LAK on r2SCAN geometries gives an O atom (bonded to 1 Ga and 2 Zn; 3.07 Å from the defect) at an O vacancy holding two H (charge 0; as two H on metals; the missing O was bonded to 1 Ga and 2 Zn; nearest metals Zn at 1.5 Å, Zn at 2.7 Å, Zn at 2.8 Å, Zn at 3.5 Å and Ga at 3.5 Å) in non-crystalline InGaZnO₄ (remark: such values missed their lab check; a learned potential made the glass; the structure isn't a minimum in HSE06; includes a lasting rearrangement of the glass) a quadrupole coupling C_Q of ¹⁷O of -2.32 MHz.